| crystal | symmetry | case | theory | result |
|---|---|---|---|---|
| Pb3S2Br2 | - | slab cut parallel to the (001) plane, thickness: approx. 8 Å, indexing: ordered cell, substitution: I for outermost Br | MS-B86bl | calculated Eg (direct) 1.898 eV |
| AuCuGa2O4 | P-6m2 | - | HISS+SOC | calculated Eg (direct) 2.905 eV; hole effective mass (harmonic mean over directions) 0.381 mₑ |